Compound  Case  Functional  Remark  Result
O vacancy complexed with added hydrogen near the interface of a SiO2 film with its Si(001) substrate  depth in a-SiO2 = 1.1 Å, relative to interface 1  HSE  one site in one model; the passivant doesn't stay bonded at the defect  net spin moment (charge state +3) 0.00 μB; length of the H atom's shortest bond, to O (charge state +3) 0.979 Å; intrinsic atomic orbital (IAO) charge of the H atom (charge state +3) 0.42 e
Si vacancy with 3 N in place of 3 C beside it near the interface of nitrided SiO2 on the polar faces of 4H-SiC  interface 1 of nitrided SiO2 on Si-face 4H-SiC (0001), 3.2 Å into the 4H-SiC  HSE  one site in one model  net spin moment (charge state 0) 1 μB; largest Hirshfeld spin of one atom, on C (charge state 0) 0.61 μB
an O vacancy near the interface of amorphous Y2O3 on amorphous SiO2  4.3 Å into the amorphous Y2O3 from interface 1, at a site bonded to 3 Y  HSE  one site in one model  net spin moment (charge state 0) 0.00 μB; shortest distance across the vacancy, Y-Y (charge state 0) 3.34 Å
a Si vacancy near the interface of HfO2/SiO2 on Si(110)  0.6 Å into the Si from interface 4, the lower (110) face of Si against SiO2, at a site bonded to 1 O + 3 Si  HSE  one site in one model  net spin moment (charge state +2) 0.00 μB; shortest distance across the vacancy, O-Si (charge state +2) 1.67 Å
a Ga vacancy near the interface of SiO2 on the polar faces of GaN  3.9 Å into the GaN from interface 2, the N face, (000-1), of GaN against SiO2, at a site bonded to 4 N  HSE  one site in one model  net spin moment (charge state 0) 3 μB; shortest distance across the vacancy, N-N (charge state 0) 3.41 Å; largest Hirshfeld spin of one atom, on N (charge state 0) 0.73 μB
O vacancy with 2 N in place of 2 O beside it near the interface of orthorhombic Hf0.5Zr0.5O2(100) on amorphous SiO2  at a depth of 0.7 Å in orthorhombic Hf0.5Zr0.5O2, measured from interface 1  HSE  one site in one model  net spin moment (charge state +1) 1 μB; largest Hirshfeld spin of one atom, on N (charge state +1) 0.65 μB
interstitial H near the interface of HfO2 on Si(001)  0.2 Å into the Si from interface 1, the upper (001) face of Si against HfO2, bonded to 1 O at charge +1, bonded to 2 Hf at charge -1  HSE  one site in one model; its rebonding leaves an atom further out short of a bond  net spin moment (charge state 0) 1 μB; length of the H atom's shortest bond, to Si (charge state 0) 1.535 Å; intrinsic atomic orbital (IAO) charge of the H atom (charge state 0) -0.13 e; largest Hirshfeld spin of one atom, on Si (charge state 0) 0.43 μB
O vacancy complexed with added hydrogen near the interface of a Si4O5N2 film with its Si(001) substrate  depth in a-Si4O5N2 = 4.7 Å, relative to interface 1  HSE  one site in one model; its depth differs with its charge  net spin moment (charge state -1) 0.00 μB; length of the H atom's shortest bond, to Si (charge state -1) 1.468 Å; intrinsic atomic orbital (IAO) charge of the H atom (charge state -1) -0.19 e
a Ge vacancy near the interface of SiO2 on Ge(001)  3.4 Å into the Ge from interface 1, at a site bonded to 4 Ge  HSE  one site in one model  net spin moment (charge state -4) 0.00 μB; shortest distance across the vacancy, Ge-Ge (charge state -4) 3.12 Å
N-on-O substitution close to the Al2O3/Al0.25Ga0.75N(0001) heterointerface  1.0 Å into amorphous Al2O3 from interface 1, Ga face (0001) of Al0.25Ga0.75N against Al2O3, site bonded to 2 Al + 1 Ga  HSE  one site in one model  net spin moment (charge state -1) 0.00 μB; length of the N atom's shortest bond, to Al (charge state -1) 1.818 Å; intrinsic atomic orbital (IAO) charge of the N atom (charge state -1) -1.07 e
an O vacancy with added NH near the interface of monoclinic HfO2(001) on amorphous SiO2  0.7 Å into the monoclinic HfO2 from interface 1  HSE  one site in one model; the passivant doesn't stay bonded at the defect  net spin moment (charge state +5) 1 μB; largest Hirshfeld spin of one atom, on N (charge state +5) 0.47 μB
interstitial H near the interface of SiO2 on Si0.5Ge0.5(001) strained to Si  1.1 Å from interface 2 in a-SiO2, bonded to 2 Si for q = +1 and to 1 Si for q = -1  HSE  one site in one model; its rebonding leaves an atom further out short of a bond  net spin moment (charge state 0) 1 μB; length of the H atom's shortest bond, to Si (charge state 0) 1.472 Å; intrinsic atomic orbital (IAO) charge of the H atom (charge state 0) -0.18 e; largest Hirshfeld spin of one atom, on Ge (charge state 0) 0.43 μB
As vacancy with added NH near the interface of Al2O3 on cation-terminated In0.5Ga0.5As(001)  d = 2.0 Å into In0.5Ga0.5As, measured from interface 1 (Al2O3 on the upper, cation-terminated (001) face of In0.5Ga0.5As)  HSE  one site in one model  net spin moment (charge state +1) 0.00 μB
regular Al atom (as a self-trapping site) near the interface of amorphous Al2O3 on amorphous InGaZn4O7  interface 2, depth 2.2 Å into a-Al2O3, 4 oxygen neighbors  HSE  one site in one model  net spin moment (charge state 0) 0.00 μB
vacant S site near the amorphous SiO2/monolayer MoS2 interface  1.5 Å from interface 1 on the monolayer MoS2 side, 3-fold Mo-coordinated site  HSE06+D3(BJ)  one site in one model  net spin moment (charge state 0) 0.00 μB; shortest distance across the vacancy, Mo-Mo (charge state 0) 3.08 Å
Ge vacancy near the interface in a HfO2/SiO2/Si0.5Ge0.5(001) stack, Si0.5Ge0.5 strained to Si  interface 1, upper (001) surface of Si0.5Ge0.5 adjoining SiO2: site 1.7 Å within Si0.5Ge0.5, bonded to 4 Si  HSE  one site in one model  net spin moment (charge state 0) 0.00 μB; shortest distance across the vacancy, Si-Si (charge state 0) 2.87 Å